bare TiO2(110) in the rutile structure, ordered monolayer of the thiol C12H10S (R-SH → RS* + H*, R = biphenyl-4-yl, H* on a surface anion), 2.61 molecules per square nanometre, with 1 in the computational cell
functional: rev-vdW-DF2
remark: this kind of calculation missed its lab check; sensitive to the slab's thickness; such tilts were far too large
tail-group tilt (from surface normal): 54 degrees

bare Rh(111), ordered monolayer of the amine C10H6F17N (R-NH2 → RNH2*, R = 1H,1H,2H,2H-perfluorodecyl), 2.68 molecules per nm², 1 per cell
functional: rev-vdW-DF2
remark: this kind of calculation missed its lab check; such tilts were far too large
tail-group tilt (from surface normal): 50 degrees

bare NiAl(110), ordered monolayer of the thiol C11H25NS (R-SH → RS* + ½ H2, R = 11-aminoundecyl), 4.33 molecules per nm², 1 per cell
functional: rev-vdW-DF2
remark: this kind of calculation missed its lab check; such tilts were far too large
tail-group tilt (from surface normal): 39 degrees

Cu(110) (clean surface), ordered monolayer of the carboxylic acid C13H26O2 (R-COOH → RCOO* + ½ H2, R = dodecyl), 5.58 molecules per square nanometre, with 1 in the computational cell
functional: rev-vdW-DF2
remark: this kind of calculation missed its lab check; such tilts were far too large
tail-group tilt (from surface normal): 22 degrees

bare WC(0001), ending in W, ordered monolayer of the phosphonic acid C12H27O3P (R-PO(OH)2 → RPO3H* + ½ H2, R = dodecyl), 4.55 molecules per square nanometre, with 1 in the computational cell
functional: rev-vdW-DF2
remark: this kind of calculation missed its lab check; such tilts were far too large
tail-group tilt (from surface normal): 38 degrees

Ir(111) (clean surface), ordered monolayer of the sulfonic acid C8H18O3S (R-SO3H → RSO3* + ½ H2, R = octyl), 5.24 molecules per square nanometre, with 1 in the computational cell
functional: rev-vdW-DF2
remark: this kind of calculation missed its lab check; such tilts were far too large
tail-group tilt (from surface normal): 30 degrees

Pd(111) (clean surface), ordered monolayer of the amine C18H39N (R-NH2 → RNH2*, R = octadecyl), 5.09 molecules per square nanometre, with 1 in the computational cell
functional: rev-vdW-DF2
remark: this kind of calculation missed its lab check; r2SCAN+rVV10's magnetism here may be an artefact; such tilts were far too large
tail-group tilt (from surface normal): 32 degrees

clean (10-10) facet of AlN, ordered monolayer of the carboxylic acid C7H5F9O2 (R-COOH → RCOO* + H*, R = 1H,1H,2H,2H-perfluorohexyl, H* on a surface anion), 3.24 molecules per square nanometre, with 1 in the computational cell
functional: rev-vdW-DF2
remark: this kind of calculation missed its lab check; such tilts were far too large
tail-group tilt (from surface normal): 45 degrees

Ru(10-10) (clean surface), ordered monolayer of the thiol C8H18S (R-SH → RS* + ½ H2, R = octyl), 4.36 molecules per square nanometre, with 1 in the computational cell
functional: rev-vdW-DF2
remark: this kind of calculation missed its lab check; such tilts were far too large
tail-group tilt (from surface normal): 42 degrees

unmodified HfO2(-111) in the monoclinic phase, ordered monolayer of the carboxylic acid C7H5F9O2 (R-COOH → RCOO* + H*, R = 1H,1H,2H,2H-perfluorohexyl, H* on a surface anion), 2.29 molecules per square nanometre, with 1 in the computational cell
functional: rev-vdW-DF2
remark: this kind of calculation missed its lab check; such tilts were far too large
tail-group tilt (from surface normal): 62 degrees

W(110) (clean surface), ordered monolayer of the carboxylic acid C13H23F3O2 (R-COOH → RCOO* + ½ H2, R = 12,12,12-trifluorododecyl), 4.72 molecules per square nanometre, with 1 in the computational cell
functional: rev-vdW-DF2
remark: this kind of calculation missed its lab check; such tilts were far too large; a carboxylate has bent over, and binds through its carbon too
tail-group tilt (from surface normal): 35 degrees

clean wurtzite ZnO(10-10) slab, ordered monolayer of the phosphonic acid C6H6F9O3P (R-PO(OH)2 → RPO3H* + H*, R = 1H,1H,2H,2H-perfluorohexyl, H* on a surface anion), 2.98 molecules per square nanometre, with 1 in the computational cell
functional: rev-vdW-DF2
remark: this kind of calculation missed its lab check; such tilts were far too large
tail-group tilt (from surface normal): 48 degrees

OH-terminated 4H-SiC(0001), one OH per outermost Si atom, ordered monolayer of the silanetriol C10H7F17O3Si (O-H* + R-Si(OH)3 → O-Si(OH)2R* + H2O, R = 1H,1H,2H,2H-perfluorodecyl), 2.44 molecules per square nanometre, with 1 in the computational cell
functional: rev-vdW-DF2
remark: this kind of calculation missed its lab check; on the hexagonally stacked one of this polytype's two terraces; such tilts were far too large; the silanes aren't cross-linked
tail-group tilt (from surface normal): 52 degrees

clean (110) facet of RuO2, ordered monolayer of C6H6O (R-OH → RO* + H*, R = phenyl, H* on a surface anion), 2.55 molecules per square nanometre, with 1 in the computational cell
functional: rev-vdW-DF2
remark: this kind of calculation missed its lab check; r2SCAN+rVV10's magnetism here may be an artefact; such tilts were far too large; without spin, though the layer may be magnetic
tail-group tilt (from surface normal): 62 degrees

clean (100) facet of TiC, ordered monolayer of the thiol C18H38S (R-SH → RS* + ½ H2, R = octadecyl), 3.57 molecules per square nanometre, with 1 in the computational cell
functional: rev-vdW-DF2
remark: this kind of calculation missed its lab check; such tilts were far too large
tail-group tilt (from surface normal): 52 degrees

Ni(111) (clean surface), ordered monolayer of the phosphonic acid C11H25O4P (R-PO(OH)2 → RPO3H* + ½ H2, R = 11-hydroxyundecyl), 3.85 molecules per square nanometre, with 1 in the computational cell
functional: rev-vdW-DF2
remark: this kind of calculation missed its lab check; such tilts were far too large
tail-group tilt (from surface normal): 52 degrees